## MgCdS2 (space group P3m1)
an optimally tuned hybrid (PBE-based) results
optimally tuned short-range exact-exchange fraction: 31.4 %
spread of the WF selected for tuning: 2.58 Å²

## Sr2AcCu3O6 (space group C2/m)
r2SCAN+rVV10 results
average volume per atom: 13.5 Å3/atom

## BaZnO2 (space group P3121)
r2SCAN results
ΔEf: -2.26 eV per atom

## ThAuGe (space group P-6m2)
r2SCAN results
ΔEf: -0.81 eV per atom

## tungstia (space group R3c)
r2SCAN+U results
mass per unit volume: 7.15 g/cm3
formation energy ΔEcp relative to the most competing phases: 9 meV/atom
measured: WO3 (P21/c): density 7.16 g/cm³ (specific gravity)

## 3R-moly disulfide (space group R3m)
r2SCAN+D4 results
ΔEf: -1.00 eV per atom
measured: MoS2 (P63/mmc): formation enthalpy -65.8 kcal/mol, or -0.951 eV/atom (298 K)

## MgCd(SCN)4 (space group I-4)
DD-r2SCANH with spin-orbit coupling results
calculated band gap Eg: 6.17 eV

## dimagnesium titanate (space group P4122), temperature: 300
r2SCAN results
largest eigenvalue of κ_lat (r2SCAN, phonon BTE, T = 300 K): 12.87 W/mK
mean κ_lat at 300 K with no phonon–isotope scattering (r2SCAN phonon BTE): 12.48 W/mK
fractional four-phonon contribution to the inverse lifetime of heat-carrying phonons at 300 K from Boltzmann transport theory at the r2SCAN level: 3 %
Λ50 at 300 K (phonon BTE, r2SCAN): 96.4 nm

## Li2ZrTe3 (space group C2/m)
HSE06 results
calculated band gap Eg: 0.92 eV

## Ac2GeF2 (space group P-3m1)
r2SCAN results
remark: without LO-TO splitting
ω_max(Γ): 246 cm-1

## Li3NbPd2 (space group P4/mmm)
r2SCAN results
photon-energy span of the hyperbolic band: 0.00 eV
C* value in CIELAB colour space: 5
L* value: 80
redness (a*): 5
b* (yellowness/blueness): 3
lowest plasma energy Ep over electric-field directions: 4.90 eV

## YGa (space group Cmcm)
r2SCAN results
net spin moment: 0.13 Bohr magnetons per atom